First-principles data

r2SCAN gives Na$_{3}$UV$_{2}$S$_{6}$ (C2/m) a mean Bader basin volume (Na) of 9.0 Å³, a mean Bader basin volume (U) of 18.7 Å³, a mean Bader basin volume (V) of 10.9 Å³ and a mean Bader basin volume (S) of 28.3 Å³. r2SCAN predicts that BaCa$_{2}$Zn$_{2}$ (Cmmm) has a mean Bader basin volume (Ba) of 43.0 Å³, a mean Bader basin volume (Ca) of 25.5 Å³ and a mean Bader basin volume (Zn) of 36.8 Å³. r2SCAN gives alpha-LAH (P2$_{1}$/c) a mean Bader basin volume (Li) of 3.8 Å³, a mean Bader basin volume (Al) of 5.8 Å³ and a mean Bader basin volume (H) of 14.4 Å³. r2SCAN+U gives tavorite lithium iron fluorosulphate a mean Bader basin volume (Li) of 3.3 Å³, a mean Bader basin volume (Fe) of 9.6 Å³, a mean Bader basin volume (S) of 3.4 Å³, a mean Bader basin volume (O) of 15.2 Å³ and a mean Bader basin volume (F) of 14.1 Å³. r2SCAN predicts that Tl$_{3}$Cr$_{2}$HfSe$_{6}$ (C2/m) has a mean Bader basin volume (Tl) of 30.1 Å³, a mean Bader basin volume (Cr) of 11.1 Å³, a mean Bader basin volume (Hf) of 13.3 Å³ and a mean Bader basin volume (Se) of 28.6 Å³. r2SCAN gives Sc3ZrMn8 (P1) a mean Bader basin volume (Sc) of 12.0 Å³, a mean Bader basin volume (Zr) of 16.9 Å³ and a mean Bader basin volume (Mn) of 18.4 Å³. r2SCAN gives Nb$_{6}$WRh (I4/mmm) a mean Bader basin volume (Nb) of 16.3 Å³, a mean Bader basin volume (W) of 20.0 Å³ and a mean Bader basin volume (Rh) of 19.7 Å³. r2SCAN predicts that MnFe$_{2}$InC (C2/m) has a mean Bader basin volume (Mn) of 11.1 Å³, a mean Bader basin volume (Fe) of 11.6 Å³, a mean Bader basin volume (In) of 18.6 Å³ and a mean Bader basin volume (C) of 10.2 Å³. r2SCAN+rVV10 predicts that Ca$_{2}$YHfSb$_{4}$ (P2/m) has a mean Bader basin volume (Ca) of 14.8 Å³, a mean Bader basin volume (Y) of 16.5 Å³, a mean Bader basin volume (Hf) of 16.6 Å³ and a mean Bader basin volume (Sb) of 42.6 Å³. r2SCAN gives Nb$_{5}$Ge$_{2}$As (I4/mcm) a mean Bader basin volume (Nb) of 15.7 Å³, a mean Bader basin volume (Ge) of 17.3 Å³ and a mean Bader basin volume (As) of 20.4 Å³. r2SCAN gives MgZrIn2 (P4/mmm) a mean Bader basin volume (Mg) of 6.8 Å³, a mean Bader basin volume (Zr) of 20.1 Å³ and a mean Bader basin volume (In) of 29.5 Å³. r2SCAN gives Ca$_{5}$Ni$_{9}$P$_{7}$ (P-6) a mean Bader basin volume (Ca) of 12.7 Å³, a mean Bader basin volume (Ni) of 13.0 Å³ and a mean Bader basin volume (P) of 20.4 Å³.